Calculated properties

V_O defect in the interface region of a-HfO₂ on a-InGaZnO₄, 1.4 Å deep in the a-InGaZnO₄ layer measured from interface 1, bonded to 1 Ga and 2 Zn by HSE (remark: one site in one model; one charge is only metastable; the glass itself may hold the carrier; includes a wider rearrangement of the stack; the carrier is trapped on other atoms nearby; not converged with the cell's size; a lower structure may be missing; this method missed its lab check) → +2/+1 CTL referenced to the VBM of amorphous InGaZnO₄ 3.23 eV, CTL (+2/+1) depth below the a-InGaZnO₄ CBM -0.61 eV, +2/+1 CTL referenced to the VBM of amorphous HfO₂ 2.97 eV, CTL (+2/+1) depth below the a-HfO₂ CBM 2.58 eV, +2/0 CTL referenced to the VBM of amorphous InGaZnO₄ 2.92 eV, CTL (+2/0) depth below the a-InGaZnO₄ CBM -0.30 eV
S-decorated O vacancy near the interface of amorphous Al₂O₃ on amorphous InGaZnO₄, distance from interface 1 into the amorphous InGaZnO₄: 6.4 Å by TASK (remark: one site in one model; one charge is only metastable; the glass itself may hold the carrier; its depth differs with its charge; the same calculation in HSE06 missed its lab check) → +3/+2 CTL referenced to the VBM of amorphous InGaZnO₄ -0.11 eV
V_O + 2 N (replacing 2 O beside the vacancy) near the a-InGaZnO₄/a-SiO₂ interface (model no. 2), distance from interface 1 into the amorphous InGaZnO₄: 3.2 Å by r²SCAN (remark: one site in one model; one charge is only metastable; the glass itself may hold the carrier; the defect moves or rebonds away from this site; includes a wider rearrangement of the stack; the same calculation in HSE06 missed its lab check) → +3/+2 CTL referenced to the VBM of amorphous InGaZnO₄ 1.59 eV, +2/+1 CTL referenced to the VBM of amorphous InGaZnO₄ 1.61 eV